DFT results

Within r2SCAN, Zr4RhCd (space group P4/mmm) is found to have a partial DOS of Zr 4d states at EF per eV and Zr atom of 0.68, a partial DOS of Rh 4d states at EF per eV and Rh atom of 0.46 and a partial DOS of Cd 4d states at EF per eV and Cd atom of 0.015.

Within r2SCAN, Ti5Nb (space group Cmmm) is found to have a partial DOS of Ti 3d states at EF per eV and Ti atom of 1.01 and a partial DOS of Nb 4d states at EF per eV and Nb atom of 1.05.

Within r2SCAN, SrNiGeSi2 (space group I4mm) is found to have a partial DOS of Sr 4d states at EF per eV and Sr atom of 0.15, a partial DOS of Ni 3d states at EF per eV and Ni atom of 0.33, a partial DOS of Ge 4s states at EF per eV and Ge atom of 0.020, a partial DOS of Ge 4p states at EF per eV and Ge atom of 0.34 and a partial DOS of Si 3p states at EF per eV and Si atom of 0.24.

NpRh2Ge2 (space group I4/mmm) was studied in r2SCAN, where its partial DOS of Np 6d states at EF per eV and Np atom equals 0.59, its partial DOS of Np 5f states at EF per eV and Np atom equals 0.33, its partial DOS of Rh 4d states at EF per eV and Rh atom equals 0.38, its partial DOS of Ge 4s states at EF per eV and Ge atom equals 0.024 and its partial DOS of Ge 4p states at EF per eV and Ge atom equals 0.20.

SnSbO4 (space group I41md) was studied in r2SCAN, where its partial DOS of Sn 5s states at EF per eV and Sn atom equals 0.026, its partial DOS of Sn 5p states at EF per eV and Sn atom equals 0.011, its partial DOS of Sb 5s states at EF per eV and Sb atom equals 0.21, its partial DOS of Sb 5p states at EF per eV and Sb atom equals 0.016 and its partial DOS of O 2p states at EF per eV and O atom equals 0.069.

Y5Rh2Ag (space group I4/mcm) was studied in r2SCAN, where its partial DOS of Y 4d states at EF per eV and Y atom equals 0.73, its partial DOS of Rh 4d states at EF per eV and Rh atom equals 0.20 and its partial DOS of Ag 4d states at EF per eV and Ag atom equals 0.039.

Within r2SCAN, LaSc7 (space group Fm-3m) is found to have a partial DOS of La 5d states at EF per eV and La atom of 0.79, a partial DOS of La 4f states at EF per eV and La atom of 0.28 and a partial DOS of Sc 3d states at EF per eV and Sc atom of 1.28.

Within r2SCAN, Ti3Rh2Pt (space group P4/mmm) is found to have a partial DOS of Ti 3d states at EF per eV and Ti atom of 1.16, a partial DOS of Rh 4d states at EF per eV and Rh atom of 0.50 and a partial DOS of Pt 5d states at EF per eV and Pt atom of 0.27.

ScPt5Al2 (space group I4/mmm) was studied in r2SCAN, where its partial DOS of Sc 3d states at EF per eV and Sc atom equals 0.18, its partial DOS of Pt 5d states at EF per eV and Pt atom equals 0.12 and its partial DOS of Al 3p states at EF per eV and Al atom equals 0.14.

Ca6InO8 (space group Fm-3m) was studied in r2SCAN, where its partial DOS of Ca 3d states at EF per eV and Ca atom equals 0.028, its partial DOS of In 5s states at EF per eV and In atom equals 0.001, its partial DOS of In 5p states at EF per eV and In atom equals 0.006 and its partial DOS of O 2p states at EF per eV and O atom equals 0.53.

Within r2SCAN, Sr2CuAu4Zn3 (space group P-4m2) is found to have a partial DOS of Sr 4d states at EF per eV and Sr atom of 0.54, a partial DOS of Cu 3d states at EF per eV and Cu atom of 0.092, a partial DOS of Au 5d states at EF per eV and Au atom of 0.063 and a partial DOS of Zn 3d states at EF per eV and Zn atom of 0.006.

Within r2SCAN, Pd15CuBi4 (space group P4/mmm) is found to have a partial DOS of Pd 4d states at EF per eV and Pd atom of 0.29, a partial DOS of Cu 3d states at EF per eV and Cu atom of 0.10, a partial DOS of Bi 6s states at EF per eV and Bi atom of 0.024 and a partial DOS of Bi 6p states at EF per eV and Bi atom of 0.36.

Within r2SCAN, ZrNi4Cu (space group F-43m) is found to have a partial DOS of Zr 4d states at EF per eV and Zr atom of 0.25, a partial DOS of Ni 3d states at EF per eV and Ni atom of 0.71 and a partial DOS of Cu 3d states at EF per eV and Cu atom of 0.054.

Within r2SCAN, TmPdZn (space group P-62m) is found to have a partial DOS of Tm 5d states at EF per eV and Tm atom of 1.10, a partial DOS of Pd 4d states at EF per eV and Pd atom of 0.15 and a partial DOS of Zn 3d states at EF per eV and Zn atom of 0.008.

Within r2SCAN, Ba5Pd2Zn5 (space group C2/m) is found to have a partial DOS of Ba 5d states at EF per eV and Ba atom of 0.97, a partial DOS of Pd 4d states at EF per eV and Pd atom of 0.13 and a partial DOS of Zn 3d states at EF per eV and Zn atom of 0.005.

Pd8PtAl2 (space group C2/m) was studied in r2SCAN, where its partial DOS of Pd 4d states at EF per eV and Pd atom equals 0.79, its partial DOS of Pt 5d states at EF per eV and Pt atom equals 1.19 and its partial DOS of Al 3p states at EF per eV and Al atom equals 0.14.

La4Sn5Si2 (space group P2/m) was studied in r2SCAN, where its partial DOS of La 5d states at EF per eV and La atom equals 0.39, its partial DOS of La 4f states at EF per eV and La atom equals 0.096, its partial DOS of Sn 5s states at EF per eV and Sn atom equals 0.055, its partial DOS of Sn 5p states at EF per eV and Sn atom equals 0.25 and its partial DOS of Si 3p states at EF per eV and Si atom equals 0.17.

Within r2SCAN, MnFe3 (space group P63/mmc) is found to have a partial DOS of Mn 3d states at EF per eV and Mn atom of 0.29 and a partial DOS of Fe 3d states at EF per eV and Fe atom of 0.86.

Within r2SCAN, FeZr6N4 (space group Cmcm) is found to have a partial DOS of Fe 3d states at EF per eV and Fe atom of 0.73, a partial DOS of Zr 4d states at EF per eV and Zr atom of 0.45 and a partial DOS of N 2p states at EF per eV and N atom of 0.096.

Rh5Cu (space group P4/mmm) was studied in r2SCAN, where its partial DOS of Rh 4d states at EF per eV and Rh atom equals 1.36 and its partial DOS of Cu 3d states at EF per eV and Cu atom equals 0.39.

Within r²SCAN+U, Sr2Co2O5 (space group Pm) is found to have a partial DOS of Sr 4d states at EF per eV and Sr atom of 0.003, a partial DOS of Co 3d states at EF per eV and Co atom of 0.12 and a partial DOS of O 2p states at EF per eV and O atom of 0.064.

Within r2SCAN, Ca6Pt5 (space group Immm) is found to have a partial DOS of Ca 3d states at EF per eV and Ca atom of 0.20 and a partial DOS of Pt 5d states at EF per eV and Pt atom of 0.10.

Within r2SCAN, Hf6AlSn2 (space group P-62m) is found to have a partial DOS of Hf 5d states at EF per eV and Hf atom of 0.65, a partial DOS of Al 3p states at EF per eV and Al atom of 0.10, a partial DOS of Sn 5s states at EF per eV and Sn atom of 0.004 and a partial DOS of Sn 5p states at EF per eV and Sn atom of 0.099.

TaRu3 (space group Imm2) was studied in r2SCAN, where its partial DOS of Ta 5d states at EF per eV and Ta atom equals 0.40 and its partial DOS of Ru 4d states at EF per eV and Ru atom equals 0.58.